Simulation summary

Within vdW-DF2, Cd3S2Se (Cm, no. 8) is found to have a hole effective mass mh* harmonically averaged over directions of 0.215 m0. ordered WS0.75Se1.25 (P3m1, no. 156) (+2.25% uniaxial strain along [0001], other dimensions held) was studied in GFN1-xTB (tight binding) (remark: doubtful: it relaxed to a cell whose proportions differ from the given one's by over 8%), where its hole effective mass mh* harmonically averaged over directions equals 0.851 m0, its E(ε) − E(0) equals 2.018 meV per atom and its σ_uniaxial (tensile > 0) equals 1.482 GPa. Within PBE, the copper indium aluminum oxide Cu3In2AlO6 (C2/m, no. 12) (at 3 GPa) (remark: doubtful) is found to have a hole effective mass mh* harmonically averaged over directions of 3.527 m0. LaScB2O6 (R-3, no. 148) was studied in r2SCAN, where its hole effective mass mh* harmonically averaged over directions equals 1.882 m0. InGaAl2O6 (R3) was studied in SCAN (remark: doubtful), where its hole effective mass mh* harmonically averaged over directions equals 1.701 m0. ordered Ge0.75Si0.25O2 (Immm, no. 71) (-3.6% uniaxial strain along [100], other dimensions held) was studied in PBE, where its hole effective mass mh* harmonically averaged over directions equals 1.344 m0, its E(ε) − E(0) equals 22.61 meV per atom and its σ_uniaxial (tensile > 0) equals -22.42 GPa. Within PBE, ferroelectric orthorhombic HfO2 is found to have a hole effective mass mh* harmonically averaged over directions of 1.943 m0. WCrO6 (P21/m) (+1% biaxial strain in the (001) plane) was studied in rev-vdW-DF2, where its hole effective mass mh* harmonically averaged over directions equals 1.785 m0, its E(ε) − E(0) equals 1.315 meV per atom and its avg. in-plane stress (+ = tension) equals 1.797 GPa.